Simulation summary

compound  case  method  remark  lowest segregation energy, referenced to an interstitial site in bulk Ru (negative values favour segregation) [eV]
O atom at the [1$\bar{1}$00]-axis symmetric tilt grain boundary on the (11$\bar{2}$2) plane of hcp Ru  one segregated atom for every 0.95 nm² of boundary  RPBE  the same calculation in r2SCAN missed its lab check  -0.59
C segregated to the coincidence interface between Ru(0001) and TiN(001)  one solute per 1.01 nm² of interface, lattice-matched at 16:11 surface cells with a 4.3° twist, mismatch strain of 3.1% and -0.2% taken up by TiN  r²SCAN  not checked against measurements; an idealized interface, with no sites tried inside the TiN  -0.91